Relaxed structures from a DFT study of Mn substituting for Si at the Σ5 (310)[001] symmetric tilt grain boundary in fluorite NiSi2

They can include metastable forms and reference structures, such as a clean host or a free molecule. Learned potentials proposed many of the starting structures, and made any amorphous part.

A periodic cell (1 Mn, 56 Ni and 111 Si atoms, net moment 4.4 μB), relaxed in r2SCAN with the first 26 atoms held:
168
Lattice="5.3861 8.5162 0 -5.3861 8.5162 0 0 0 24.5604" pbc="T T T"
Ni -2.555 5.174 0.981
Ni 2.831 5.174 0.981
Si -3.897 9 1.099
Si 1.489 9.001 1.099
Si -1.43 9.138 1.162
Si 3.956 9.138 1.162
Ni 0.074 2.162 1.95
Ni 0.074 10.678 1.95
Ni -0.148 6.167 22.592
Ni -0.148 14.683 22.592
Si -3.992 10.443 22.722
Si 1.394 10.443 22.722
Si -1.388 10.543 22.737
Si 3.998 10.544 22.737
Si -1.474 4.523 23.595
Si -1.474 13.039 23.595
Si 1.407 4.787 23.678
Ni -2.56 8.873 23.684
Ni 2.826 8.874 23.684
Si 1.407 13.303 23.678
Ni -4.142 7.049 24.383
Si -1.248 7.027 24.362
Ni 1.244 7.049 24.383
Si 4.138 7.027 24.362
Si 0.133 2.947 24.469
Si 0.133 11.463 24.469
Si -3.951 6.647 2.03
Si 1.437 6.648 2.031
Si -1.295 6.662 2.141
Si 4.09 6.661 2.138
Si -1.285 3.993 2.633
Si 1.469 4 2.643
Si -1.293 12.507 2.632
Si 1.471 12.511 2.639
Ni -2.607 8.313 3.023
Ni 2.784 8.31 3.019
Ni 0.083 14.229 3.646
Ni 0.092 5.72 3.654
Si -3.971 10.019 3.694
Si -1.247 10.026 3.71
Si 1.422 10.019 3.68
Si 4.146 10.014 3.717
Ni -2.611 11.73 4.506
Ni 2.79 11.719 4.494
Si -3.986 7.411 4.58
Si -1.237 7.435 4.623
Si 1.414 7.417 4.588
Si 4.146 7.432 4.627
Si -1.268 4.877 5.323
Si 1.44 4.886 5.342
Si -1.265 13.396 5.329
Si 1.443 13.382 5.307
Ni 0.101 0.617 5.433
Ni 0.108 9.147 5.41
Si -1.263 2.321 6.213
Si 1.451 2.327 6.211
Si -1.268 10.835 6.204
Si 1.48 10.824 6.209
Ni -2.632 6.551 6.251
Ni 2.772 6.564 6.27
Ni 0.084 4.031 6.995
Ni 0.111 12.526 6.981
Si -3.957 8.261 7.111
Si -1.281 8.283 7.067
Si 1.434 8.281 7.108
Si 4.131 8.262 7.122
Si -1.26 5.691 7.914
Ni -2.594 9.957 7.91
Ni 2.826 9.954 7.937
Si -1.24 14.192 7.91
Si 1.418 14.201 7.92
Si 1.415 5.715 7.97
Si -1.221 3.171 8.73
Si 1.454 3.175 8.688
Ni -0.002 7.45 8.704
Si -1.212 11.652 8.698
Si 1.462 11.663 8.693
Ni 0.064 15.903 8.78
Ni 2.852 4.765 9.539
Ni -2.594 4.815 9.572
Si 1.452 9.032 9.621
Si -3.952 9.092 9.596
Si -1.298 9.137 9.781
Si 4.127 9.139 9.809
Ni 0.18 2.364 10.324
Ni 0.175 10.848 10.312
Si -1.329 6.6 10.424
Si 3.967 6.593 10.444
Si -3.973 6.49 10.459
Mn 1.345 6.501 10.549
Si 1.523 4.048 11.311
Si 1.488 12.5 11.323
Si -1.419 3.697 11.442
Ni -2.788 8.149 11.399
Ni 2.698 8.273 11.439
Si -1.374 12.243 11.393
Si -4 10.069 12.044
Ni -1.232 9.981 12.1
Si 1.27 10.012 12.08
Si -0.179 5.5 12.217
Ni 4.28 10.01 12.18
Si -0.108 14.094 12.181
Ni -2.793 11.842 13.269
Ni 2.534 11.842 13.298
Si -3.96 7.896 13.417
Si 1.446 7.856 13.379
Si -1.47 8.009 13.371
Si 3.934 8.04 13.404
Ni -0.076 6.329 14.245
Ni -0.061 14.857 14.236
Si -1.412 10.366 14.315
Si 3.947 10.396 14.348
Si 1.272 10.338 14.42
Si -4.12 10.361 14.392
Si -1.476 4.506 14.941
Si 1.303 4.507 14.902
Si -1.457 13.021 14.922
Si 1.29 13.029 14.931
Ni -2.783 8.711 15.283
Ni 2.601 8.699 15.29
Ni -0.075 2.794 15.95
Si -4.132 7.003 15.994
Si -1.416 7.01 15.971
Si 1.247 6.998 15.991
Si 3.976 7.005 15.963
Ni -0.081 11.305 15.951
Ni -2.773 5.305 16.798
Ni 2.618 5.299 16.78
Si -4.135 9.593 16.902
Si -1.413 9.608 16.86
Si 1.25 9.588 16.906
Si 3.976 9.607 16.861
Si -1.427 3.641 17.611
Si 1.278 3.634 17.609
Si 1.276 12.149 17.61
Si -1.431 12.152 17.607
Ni -0.101 7.892 17.711
Ni -0.097 16.408 17.706
Si -1.456 6.196 18.496
Si 1.279 6.197 18.48
Ni -2.757 10.466 18.549
Ni 2.632 10.469 18.545
Si -1.455 14.71 18.488
Si 1.276 14.714 18.49
Ni -0.075 4.499 19.28
Ni -0.08 13.011 19.278
Si -4.123 8.762 19.385
Si -1.42 8.764 19.396
Si 1.264 8.763 19.385
Si 3.968 8.764 19.393
Si -1.399 2.825 20.196
Si 1.27 2.833 20.193
Ni -2.805 7.082 20.208
Ni 2.584 7.08 20.202
Si -1.4 11.339 20.196
Si 1.27 11.349 20.192
Si -1.44 5.363 20.969
Si 1.25 5.355 20.995
Si -1.441 13.878 20.968
Si 1.248 13.87 20.995
Ni -0.039 1.127 21.053
Ni -0.038 9.643 21.054
Ni -2.772 12.218 21.838
Ni 2.614 12.219 21.837
Si -1.417 7.945 21.877
Si 3.969 7.944 21.876
Si -4.077 7.908 22.085
Si 1.31 7.907 22.083

A slab (1 Mn, 56 Ni and 111 Si atoms), relaxed in r2SCAN with the first 26 atoms held:
168
Lattice="5.3861 8.5162 0 -5.3861 8.5162 0 0 0 37.64" pbc="T T F"
Ni -0.23 6.217 18.13
Ni -0.23 14.733 18.13
Si -4.056 10.479 18.212
Si 1.33 10.479 18.212
Si -1.439 10.577 18.234
Si 3.947 10.577 18.234
Si -1.525 4.531 19.101
Si -1.525 13.046 19.101
Si 1.354 4.805 19.171
Ni -2.628 8.946 19.198
Ni 2.758 8.946 19.198
Si 1.354 13.321 19.171
Ni -4.043 7.02 19.839
Si -1.496 6.996 19.829
Ni 1.343 7.019 19.839
Si 3.89 6.996 19.829
Si 0.082 2.97 19.974
Si 0.082 11.487 19.974
Ni -2.606 5.163 21.07
Ni 2.78 5.162 21.07
Si -3.947 8.991 21.174
Si 1.439 8.991 21.174
Si -1.452 9.127 21.224
Si 3.934 9.127 21.224
Ni 0.034 2.175 22.011
Ni 0.034 10.691 22.011
Si 2.453 4.042 6.504
Si 2.513 12.974 6.646
Si 1.454 10.904 7.275
Si 0.678 2.871 7.485
Si -0.955 11.816 7.592
Si -0.922 4.596 8.005
Si 1.579 5.601 8.031
Ni -0.226 9.693 8.135
Si 0.748 13.479 8.073
Ni -0.136 0.878 8.255
Si -1.565 7.949 8.849
Si 3.689 7.878 8.846
Si -4.009 7.864 8.902
Ni -2.864 12.136 8.998
Ni 2.538 12.088 8.999
Ni -0.164 6.163 9.581
Si 3.848 10.357 9.729
Si 1.223 10.34 9.775
Si -4.189 10.4 9.763
Si -1.5 10.441 9.777
Ni -0.078 14.765 9.79
Mn 2.577 6.201 9.951
Si -1.458 4.491 10.549
Si 1.141 4.452 10.601
Si -1.429 12.993 10.579
Si 1.211 12.998 10.584
Ni 2.546 8.747 10.765
Ni -2.817 8.81 10.763
Si -1.439 7.058 11.326
Si -4.17 7.084 11.448
Si 1.107 7.102 11.421
Ni -0.149 2.774 11.501
Si 3.983 7.11 11.527
Ni -0.12 11.318 11.502
Ni -2.798 5.387 12.281
Si 3.899 9.61 12.337
Ni 2.54 5.36 12.392
Si -4.172 9.639 12.371
Si 1.2 9.608 12.353
Si -1.472 9.653 12.36
Si -1.49 3.669 13.135
Si -1.49 12.188 13.142
Si 1.243 12.195 13.13
Si 1.216 3.66 13.154
Ni -0.182 7.911 13.163
Ni -0.114 16.452 13.216
Si -1.505 6.237 14.011
Si 3.885 6.25 14.024
Si 1.198 6.253 14.011
Ni 2.566 10.501 14.037
Si 1.238 14.758 13.997
Ni -2.814 10.505 14.065
Ni -0.149 4.525 14.811
Si 1.194 8.794 14.847
Ni -0.114 13.053 14.794
Si -4.164 8.807 14.892
Si -1.481 8.793 14.879
Si 3.915 8.804 14.885
Si -1.467 2.849 15.703
Si 1.206 2.865 15.706
Ni -2.858 7.122 15.729
Ni 2.52 7.139 15.728
Si -1.448 11.381 15.7
Si 1.216 11.376 15.7
Si -1.502 5.401 16.489
Si 1.179 5.407 16.515
Ni -0.097 9.664 16.538
Si -1.496 13.925 16.478
Si 1.186 13.917 16.523
Ni -0.098 1.151 16.553
Ni -2.828 12.259 17.332
Ni 2.553 12.251 17.342
Si -1.471 7.993 17.39
Si 3.906 7.994 17.392
Si -4.137 7.936 17.597
Si 1.251 7.939 17.602
Si -4.003 6.657 22.083
Si 1.383 6.657 22.083
Si -1.303 6.676 22.177
Si 4.083 6.675 22.176
Si -1.335 3.992 22.71
Si 1.429 3.997 22.71
Si -1.336 12.508 22.71
Si 1.429 12.513 22.71
Ni -2.646 8.308 23.074
Ni 2.741 8.307 23.074
Ni 0.049 5.703 23.705
Si -4.003 10.022 23.746
Si 1.383 10.021 23.745
Ni 0.05 14.219 23.704
Si -1.296 10.025 23.768
Si 4.09 10.025 23.768
Si -4.014 7.4 24.64
Si 1.372 7.4 24.64
Ni -2.651 11.72 24.561
Ni 2.735 11.72 24.56
Si -1.279 7.413 24.668
Si 4.108 7.413 24.668
Ni 0.054 0.623 25.442
Si -1.29 4.852 25.392
Si 1.382 4.85 25.398
Ni 0.054 9.139 25.442
Si -1.29 13.368 25.392
Si 1.382 13.366 25.398
Si -1.314 2.314 26.279
Si 1.407 2.315 26.28
Ni -2.649 6.516 26.29
Ni 2.737 6.516 26.29
Si -1.314 10.83 26.279
Si 1.407 10.831 26.279
Ni 0.044 3.989 27.087
Si -3.963 8.265 27.103
Si -1.329 8.265 27.103
Si 1.423 8.265 27.103
Si 4.057 8.265 27.103
Ni 0.044 12.505 27.086
Ni -2.643 9.941 27.924
Ni 2.743 9.941 27.924
Si -1.293 5.669 27.982
Si 1.383 5.668 27.982
Si -1.293 14.185 27.983
Si 1.383 14.185 27.982
Ni 0.044 7.41 28.638
Ni 0.044 15.926 28.638
Si -1.334 3.155 28.884
Si 1.425 3.152 28.878
Si -1.334 11.671 28.884
Si 1.426 11.669 28.878
Ni -2.649 4.89 29.619
Ni 2.737 4.889 29.619
Si -3.997 9.032 29.714
Si -1.296 9.034 29.721
Si 1.389 9.033 29.714
Si 4.09 9.034 29.72
Ni 0.048 2.181 30.316
Ni 0.048 10.697 30.316
Si -1.156 6.487 30.467
Si 1.247 6.485 30.469
Si -1.157 15.003 30.468
Si 1.246 15.001 30.468
Ni -2.649 7.995 31.139
Ni 2.737 7.997 31.139

A slab (1 Mn, 56 Ni and 111 Si atoms, net moment 3.4 μB), relaxed in r2SCAN with the first 26 atoms held:
168
Lattice="5.3861 8.5162 0 -5.3861 8.5162 0 0 0 37.64" pbc="T T F"
Ni -0.23 6.217 18.13
Ni -0.23 14.733 18.13
Si -4.056 10.479 18.212
Si 1.33 10.479 18.212
Si -1.439 10.577 18.234
Si 3.947 10.577 18.234
Si -1.525 4.531 19.101
Si -1.525 13.046 19.101
Si 1.354 4.805 19.171
Ni -2.628 8.946 19.198
Ni 2.758 8.946 19.198
Si 1.354 13.321 19.171
Ni -4.043 7.02 19.839
Si -1.496 6.996 19.829
Ni 1.343 7.019 19.839
Si 3.89 6.996 19.829
Si 0.082 2.97 19.974
Si 0.082 11.487 19.974
Ni -2.606 5.163 21.07
Ni 2.78 5.162 21.07
Si -3.947 8.991 21.174
Si 1.439 8.991 21.174
Si -1.452 9.127 21.224
Si 3.934 9.127 21.224
Ni 0.034 2.175 22.011
Ni 0.034 10.691 22.011
Si 2.581 12.768 6.523
Si 1.472 2.772 7.148
Si -1.535 11.32 7.286
Si 0.933 11.401 7.448
Si -0.946 3.348 7.743
Si -1.097 13.601 7.801
Si 0.872 4.942 7.987
Ni 0.102 1.296 8.135
Ni -0.261 9.661 8.15
Si 1.329 13.96 8.16
Si -4.052 7.952 8.809
Si 1.092 8.045 8.776
Si -1.565 7.903 8.904
Ni 2.523 12.139 9.041
Ni -2.789 12.182 9.125
Mn 2.615 6.323 9.159
Si 3.902 10.334 9.708
Ni -0.119 6.232 9.796
Si -1.509 10.434 9.84
Si 1.208 10.418 9.771
Ni -0.09 14.688 9.805
Si -4.11 10.472 9.858
Si -1.474 4.511 10.587
Ni 2.501 8.72 10.642
Si 1.142 4.49 10.653
Ni -2.83 8.755 10.742
Si -1.408 13.019 10.675
Si 1.227 13.025 10.66
Si -1.469 7.048 11.438
Si -4.202 7.072 11.449
Si 3.918 7.082 11.394
Ni -0.153 2.772 11.503
Si 1.178 7.057 11.475
Ni -0.105 11.285 11.514
Ni 2.555 5.371 12.346
Si 1.229 9.59 12.341
Si 3.878 9.592 12.27
Ni -2.828 5.387 12.352
Si -4.194 9.611 12.362
Si -1.476 9.62 12.359
Si -1.486 3.669 13.138
Si 1.216 3.658 13.156
Ni -0.151 7.915 13.188
Si -1.488 12.174 13.157
Si 1.234 12.179 13.163
Ni -0.172 16.43 13.169
Si -1.505 6.243 14.028
Si 1.214 6.242 14.027
Si 3.879 6.244 14.021
Ni -2.824 10.49 14.044
Ni 2.58 10.482 14.016
Si 1.203 14.769 14.017
Ni -0.135 4.53 14.808
Ni -0.137 13.045 14.806
Si -4.195 8.794 14.864
Si -1.474 8.798 14.89
Si 1.207 8.797 14.864
Si 3.915 8.793 14.88
Si -1.459 2.845 15.69
Si 1.212 2.859 15.706
Ni -2.869 7.133 15.728
Ni 2.526 7.132 15.729
Si -1.463 11.366 15.706
Si 1.217 11.37 15.691
Ni -0.097 1.148 16.549
Si -1.502 5.405 16.486
Si 1.181 5.403 16.524
Ni -0.093 9.667 16.545
Si -1.499 13.921 16.486
Si 1.178 13.918 16.522
Ni -2.831 12.254 17.338
Ni 2.556 12.25 17.326
Si -1.476 7.993 17.391
Si 3.912 7.994 17.393
Si -4.137 7.938 17.602
Si 1.25 7.939 17.602
Si -4.003 6.657 22.082
Si 1.384 6.657 22.083
Si -1.302 6.674 22.176
Si 4.083 6.675 22.176
Si -1.335 3.992 22.71
Si 1.429 3.997 22.71
Si -1.335 12.508 22.71
Si 1.429 12.513 22.71
Ni -2.645 8.308 23.072
Ni 2.741 8.307 23.074
Ni 0.05 5.704 23.705
Si -4.003 10.022 23.745
Si 1.383 10.021 23.745
Ni 0.05 14.22 23.704
Si -1.296 10.025 23.768
Si 4.09 10.025 23.768
Si -4.013 7.4 24.64
Si 1.373 7.401 24.641
Ni -2.651 11.72 24.56
Ni 2.735 11.72 24.56
Si -1.278 7.414 24.668
Si 4.108 7.414 24.668
Ni 0.055 0.624 25.442
Si -1.29 4.853 25.393
Si 1.383 4.851 25.398
Ni 0.054 9.14 25.442
Si -1.29 13.369 25.392
Si 1.382 13.367 25.398
Si -1.313 2.314 26.279
Si 1.408 2.315 26.28
Ni -2.649 6.517 26.289
Ni 2.737 6.517 26.29
Si -1.313 10.831 26.279
Si 1.408 10.832 26.279
Ni 0.044 3.99 27.087
Si -3.962 8.266 27.103
Si -1.329 8.266 27.103
Si 1.423 8.266 27.103
Si 4.058 8.266 27.103
Ni 0.044 12.506 27.087
Ni -2.643 9.942 27.924
Ni 2.744 9.942 27.923
Si -1.293 5.67 27.982
Si 1.383 5.669 27.982
Si -1.293 14.186 27.983
Si 1.383 14.186 27.982
Ni 0.045 7.41 28.637
Ni 0.045 15.927 28.638
Si -1.333 3.156 28.884
Si 1.426 3.153 28.878
Si -1.333 11.672 28.884
Si 1.426 11.669 28.878
Ni -2.649 4.89 29.619
Ni 2.737 4.89 29.619
Si -3.996 9.033 29.714
Si -1.296 9.035 29.72
Si 1.39 9.033 29.714
Si 4.09 9.035 29.72
Ni 0.049 2.182 30.316
Ni 0.049 10.698 30.316
Si -1.157 6.488 30.467
Si 1.247 6.486 30.468
Si -1.156 15.004 30.468
Si 1.247 15.002 30.468
Ni -2.648 7.997 31.139
Ni 2.738 7.997 31.139

A slab (56 Ni and 112 Si atoms), relaxed in r2SCAN with the first 26 atoms held:
168
Lattice="5.3861 8.5162 0 -5.3861 8.5162 0 0 0 37.64" pbc="T T F"
Ni -0.23 6.217 18.13
Ni -0.23 14.733 18.13
Si -4.056 10.479 18.212
Si 1.33 10.479 18.212
Si -1.439 10.577 18.234
Si 3.947 10.577 18.234
Si -1.525 4.531 19.101
Si -1.525 13.046 19.101
Si 1.354 4.805 19.171
Ni -2.628 8.946 19.198
Ni 2.758 8.946 19.198
Si 1.354 13.321 19.171
Ni -4.043 7.02 19.839
Si -1.496 6.996 19.829
Ni 1.343 7.019 19.839
Si 3.89 6.996 19.829
Si 0.082 2.97 19.974
Si 0.082 11.487 19.974
Ni -2.606 5.163 21.07
Ni 2.78 5.162 21.07
Si -3.947 8.991 21.174
Si 1.439 8.991 21.174
Si -1.452 9.127 21.224
Si 3.934 9.127 21.224
Ni 0.034 2.175 22.011
Ni 0.034 10.691 22.011
Si 2.51 12.721 6.477
Si 1.561 2.625 7.221
Si 2.276 6.502 7.253
Si 1.128 11.031 7.309
Si -1.404 11.35 7.349
Si -0.971 3.244 7.605
Ni 0.081 1.221 8.123
Si 0.792 4.85 8.052
Si -1.28 13.69 8.068
Si 1.259 13.937 8.14
Ni -0.188 9.52 8.217
Si -4.052 7.916 8.836
Si -1.574 7.844 8.936
Si 1.291 7.87 8.939
Ni 2.489 12.115 8.971
Ni -2.799 12.151 9.104
Si 3.917 10.351 9.689
Ni -0.166 6.185 9.805
Si -4.136 10.444 9.847
Si -1.485 10.394 9.824
Si 1.227 10.402 9.771
Ni -0.042 14.681 9.836
Si -1.511 4.478 10.556
Si 1.177 4.514 10.644
Si 1.241 12.989 10.638
Ni -2.836 8.762 10.746
Ni 2.536 8.782 10.7
Si -1.45 13.07 10.66
Si -1.48 7.045 11.446
Si 1.21 7.05 11.422
Si 3.91 7.085 11.392
Ni -0.148 2.788 11.491
Si -4.192 7.079 11.479
Ni -0.13 11.302 11.496
Ni -2.835 5.374 12.349
Si 3.904 9.609 12.31
Ni 2.554 5.38 12.353
Si -4.201 9.614 12.365
Si -1.471 9.619 12.355
Si 1.218 9.614 12.35
Si -1.486 3.666 13.132
Si 1.218 3.664 13.15
Ni -0.14 7.909 13.17
Si -1.495 12.18 13.152
Si 1.224 12.172 13.154
Ni -0.159 16.429 13.195
Si -1.5 6.238 14.019
Si 1.213 6.244 14.021
Si 3.881 6.248 14.019
Ni -2.824 10.487 14.04
Ni 2.576 10.493 14.035
Si 1.207 14.761 14.022
Ni -0.134 4.526 14.805
Ni -0.139 13.041 14.803
Si -4.188 8.793 14.874
Si -1.468 8.792 14.879
Si 1.205 8.794 14.86
Si 3.913 8.797 14.884
Si -1.46 2.849 15.697
Si 1.212 2.857 15.701
Ni -2.858 7.129 15.727
Ni 2.525 7.133 15.729
Si -1.466 11.366 15.701
Si 1.214 11.373 15.698
Si -1.497 5.402 16.484
Si 1.18 5.404 16.52
Ni -0.096 9.666 16.542
Si -1.5 13.921 16.483
Si 1.179 13.918 16.519
Ni -0.097 1.15 16.55
Ni -2.832 12.255 17.335
Ni 2.555 12.254 17.333
Si -1.474 7.993 17.391
Si 3.911 7.995 17.393
Si -4.135 7.937 17.598
Si 1.249 7.938 17.6
Si -4.003 6.657 22.082
Si 1.384 6.657 22.083
Si -1.302 6.674 22.176
Si 4.083 6.674 22.176
Si -1.335 3.991 22.71
Si 1.429 3.997 22.71
Si -1.335 12.508 22.709
Si 1.429 12.513 22.709
Ni -2.645 8.307 23.073
Ni 2.741 8.307 23.074
Ni 0.05 5.703 23.704
Si -4.002 10.021 23.745
Si 1.383 10.021 23.745
Ni 0.05 14.219 23.704
Si -1.296 10.025 23.768
Si 4.091 10.025 23.768
Si -4.013 7.4 24.64
Si 1.373 7.4 24.64
Ni -2.651 11.719 24.56
Ni 2.735 11.719 24.56
Si -1.278 7.413 24.667
Si 4.108 7.413 24.668
Ni 0.055 0.623 25.442
Si 1.383 4.85 25.397
Si -1.29 4.852 25.392
Ni 0.054 9.139 25.442
Si -1.289 13.368 25.392
Si 1.382 13.366 25.397
Si -1.313 2.313 26.279
Si 1.408 2.314 26.279
Ni -2.649 6.516 26.289
Ni 2.737 6.516 26.289
Si -1.313 10.83 26.279
Si 1.408 10.83 26.279
Ni 0.045 3.988 27.086
Si -3.962 8.265 27.102
Si -1.328 8.265 27.103
Si 1.424 8.264 27.102
Si 4.058 8.265 27.103
Ni 0.045 12.504 27.086
Ni -2.642 9.94 27.924
Ni 2.744 9.94 27.923
Si -1.293 5.669 27.982
Si 1.383 5.668 27.982
Si -1.293 14.185 27.982
Si 1.383 14.184 27.982
Ni 0.045 7.409 28.637
Ni 0.045 15.925 28.637
Si -1.333 3.155 28.884
Si 1.426 3.152 28.878
Si -1.333 11.671 28.884
Si 1.427 11.668 28.878
Ni -2.649 4.889 29.618
Ni 2.737 4.889 29.618
Si -3.996 9.032 29.714
Si -1.295 9.033 29.72
Si 1.39 9.032 29.713
Si 4.091 9.034 29.72
Ni 0.049 2.181 30.315
Ni 0.049 10.697 30.315
Si -1.156 6.487 30.467
Si 1.247 6.485 30.468
Si -1.156 15.003 30.467
Si 1.247 15.001 30.468
Ni -2.648 7.996 31.139
Ni 2.738 7.996 31.139

A slab (1 Mn, 56 Ni and 111 Si atoms, net moment 4.3 μB), relaxed in r2SCAN with the first 26 atoms held:
168
Lattice="5.3861 8.5162 0 -5.3861 8.5162 0 0 0 37.64" pbc="T T F"
Ni -0.23 6.217 18.13
Ni -0.23 14.733 18.13
Si -4.056 10.479 18.212
Si 1.33 10.479 18.212
Si -1.439 10.577 18.234
Si 3.947 10.577 18.234
Si -1.525 4.531 19.101
Si -1.525 13.046 19.101
Si 1.354 4.805 19.171
Ni -2.628 8.946 19.198
Ni 2.758 8.946 19.198
Si 1.354 13.321 19.171
Ni -4.043 7.02 19.839
Si -1.496 6.996 19.829
Ni 1.343 7.019 19.839
Si 3.89 6.996 19.829
Si 0.082 2.97 19.974
Si 0.082 11.487 19.974
Ni -2.606 5.163 21.07
Ni 2.78 5.162 21.07
Si -3.947 8.991 21.174
Si 1.439 8.991 21.174
Si -1.452 9.127 21.224
Si 3.934 9.127 21.224
Ni 0.034 2.175 22.011
Ni 0.034 10.691 22.011
Si 2.599 12.687 6.534
Si 1.388 2.491 7.316
Si -1.564 11.094 7.309
Si 0.857 11.398 7.402
Si -0.926 3.251 7.704
Mn -1.282 13.577 7.863
Si 0.907 4.877 8.068
Si 1.25 13.879 8.111
Ni -0.093 1.03 8.225
Ni -0.146 9.516 8.199
Si -4.016 7.86 8.826
Si 3.803 7.852 8.827
Si -1.564 7.863 8.929
Si 1.341 7.887 8.884
Ni 2.516 12.135 9.027
Ni -2.833 12.034 9.087
Ni -0.092 6.224 9.758
Si -1.469 10.365 9.821
Si 1.222 10.395 9.774
Si 3.88 10.403 9.769
Ni -0.117 14.739 9.806
Si -4.166 10.382 9.853
Si -1.469 4.532 10.565
Si 1.183 4.485 10.608
Si -1.456 13.018 10.592
Si 1.201 13.019 10.636
Ni 2.571 8.778 10.743
Ni -2.833 8.735 10.755
Si -1.45 7.032 11.423
Si 1.204 7.064 11.421
Si 3.92 7.074 11.434
Ni -0.149 2.783 11.505
Si -4.198 7.052 11.474
Ni -0.119 11.283 11.502
Ni -2.827 5.379 12.343
Ni 2.56 5.384 12.308
Si -4.185 9.61 12.37
Si -1.472 9.614 12.358
Si 1.22 9.611 12.365
Si 3.908 9.624 12.358
Si -1.493 3.668 13.139
Si 1.227 3.669 13.142
Si -1.487 12.183 13.126
Ni -0.138 7.903 13.172
Si 1.228 12.175 13.152
Ni -0.157 16.429 13.194
Si -1.501 6.241 14.023
Si 1.22 6.238 14.007
Si 3.876 6.242 14.017
Ni -2.818 10.499 14.043
Si 1.215 14.762 14.019
Ni 2.57 10.495 14.054
Ni -0.131 4.528 14.802
Ni -0.14 13.047 14.797
Si -4.182 8.798 14.873
Si -1.467 8.795 14.876
Si 1.204 8.791 14.865
Si 3.91 8.794 14.892
Si -1.457 2.853 15.702
Si 1.213 2.858 15.702
Ni -2.859 7.135 15.728
Ni 2.522 7.127 15.728
Si -1.461 11.368 15.7
Si 1.209 11.378 15.702
Si -1.497 5.406 16.482
Si 1.181 5.402 16.52
Ni -0.097 9.665 16.545
Si -1.499 13.92 16.484
Si 1.179 13.92 16.518
Ni -0.097 1.149 16.55
Ni -2.831 12.255 17.335
Ni 2.555 12.258 17.333
Si -1.474 7.995 17.392
Si 3.91 7.991 17.392
Si -4.134 7.938 17.602
Si 1.249 7.937 17.599
Si -4.003 6.656 22.082
Si 1.383 6.657 22.082
Si -1.302 6.675 22.176
Si 4.084 6.674 22.176
Si -1.335 3.992 22.71
Si 1.429 3.997 22.71
Si -1.335 12.508 22.71
Si 1.429 12.513 22.709
Ni -2.645 8.307 23.073
Ni 2.741 8.306 23.073
Ni 0.05 5.703 23.704
Si -4.003 10.021 23.745
Si 1.383 10.021 23.745
Ni 0.05 14.219 23.704
Si -1.296 10.025 23.768
Si 4.09 10.024 23.768
Si -4.013 7.399 24.64
Si 1.373 7.399 24.64
Ni -2.651 11.719 24.56
Ni 2.735 11.719 24.56
Si -1.278 7.413 24.667
Si 4.108 7.413 24.668
Ni 0.055 0.622 25.442
Si 1.382 4.849 25.397
Si -1.29 4.851 25.392
Ni 0.054 9.138 25.441
Si -1.289 13.367 25.392
Si 1.382 13.365 25.397
Si -1.313 2.313 26.279
Si 1.408 2.314 26.28
Ni -2.649 6.516 26.289
Ni 2.737 6.515 26.289
Si -1.313 10.829 26.279
Si 1.408 10.83 26.279
Ni 0.044 3.988 27.086
Si -3.963 8.264 27.102
Si -1.329 8.264 27.103
Si 1.424 8.264 27.102
Si 4.057 8.264 27.103
Ni 0.045 12.504 27.086
Ni -2.642 9.94 27.924
Ni 2.743 9.94 27.923
Si -1.293 5.668 27.982
Si 1.383 5.668 27.981
Si -1.293 14.184 27.982
Si 1.383 14.184 27.982
Ni 0.045 7.409 28.637
Ni 0.044 15.925 28.637
Si -1.333 3.154 28.884
Si 1.426 3.151 28.877
Si -1.333 11.67 28.884
Si 1.426 11.668 28.878
Ni -2.649 4.889 29.618
Ni 2.737 4.888 29.618
Si -3.996 9.031 29.714
Si -1.296 9.033 29.72
Si 1.389 9.032 29.713
Si 4.09 9.033 29.719
Ni 0.049 2.18 30.315
Ni 0.049 10.696 30.315
Si -1.155 6.486 30.467
Si 1.248 6.484 30.468
Si -1.157 15.002 30.467
Si 1.246 15 30.468
Ni -2.648 7.994 31.139
Ni 2.738 7.996 31.139
